Calculated properties

At the r2SCAN with HSE06 band edges level, a ScB2 contact on InAs(001) (remark: this method failed its lab check) shows a Schottky barrier to the conduction band of -0.39 eV and a Schottky barrier to the valence band of 0.63 eV. At the r2SCAN+rVV10 level, ScPt(110) deposited on MoGe2(001) shows a work of separation per unit area of 2.81 J/m^2, a shortest distance across the interface of 2.45 Å and a contact potential difference of -0.48 eV. At the r2SCAN+rVV10 level, I4/mcm Ni2B(101) on Fm-3m Pd(111) shows a work of separation per unit area of 4.13 J/m^2, a shortest distance across the interface of 2.11 Å and a contact potential difference of -0.31 eV. At the HSE06 + spin-orbit coupling level, In0.25Ga0.75P/Al0.625Ga0.375As on GaAs(001) shows a ΔEc (Al0.625Ga0.375As relative to In0.25Ga0.75P) of 0.075 eV, a ΔEv (In0.25Ga0.75P relative to Al0.625Ga0.375As) of -0.038 eV, a computed band gap Eg of In0.25Ga0.75P of 1.919 eV and a computed band gap Eg of Al0.625Ga0.375As of 1.955 eV. At the r2SCAN+rVV10 level, MgSiAs2(110)/MgGeAs2(110) (remark: not checked against measurements) shows a ΔEv (MgSiAs2 relative to MgGeAs2) of -0.20 eV and a ΔEc (MgSiAs2 relative to MgGeAs2) of 0.03 eV. According to r2SCAN+rVV10, a film of Cr(110) on Hf-terminated orthorhombic perovskite-structured SrHfO3(101) has an equilibrium interface separation deq of 2.08 Å. According to r2SCAN+rVV10, CrO2(110) deposited on PbS(100) has a shortest distance across the interface of 2.30 Å and a dipole-induced potential shift at the interface of 1.41 eV. At the r2SCAN+rVV10 with HSE06 band edges level, tetragonal PbTiO3(100)/Bi2GeTe4(0001) shows a ΔEv (PbTiO3 relative to Bi2GeTe4) of -0.74 eV. According to a dielectric-dependent hybrid + spin-orbit coupling, the SrZr0.25Sn0.75O3/Ba0.5Sr0.5ZrO3 heterojunction, (001) orientation, at the in-plane lattice constant of SrZr0.25Sn0.75O3 has a ΔEv (SrZr0.25Sn0.75O3 relative to Ba0.5Sr0.5ZrO3) of -0.168 eV, a computed band gap Eg of SrZr0.25Sn0.75O3 of 5.327 eV and a computed band gap Eg of Ba0.5Sr0.5ZrO3 of 5.579 eV. According to r2SCAN+rVV10 with HSE06 band edges, P-4m2 AlInP2(100) [zincblende (110)] on R-3c GaF3(10-14) has a ΔEv (AlInP2 relative to GaF3) of 5.71 eV and a ΔEc (AlInP2 relative to GaF3) of 0.14 eV. At the r2SCAN with HSE06 band edges level, a CdSb gate electrode on a-SiO2 (remark: a learned potential made the glass; doubtful) shows a Schottky barrier to the valence band of 5.005 eV. At the r2SCAN+rVV10 level, Fm-3m LaSe(100) on C2/c Bi2Se3O10(110) (remark: this method failed a lab check: work of separation) shows a work of separation per unit area of 1.87 J/m^2.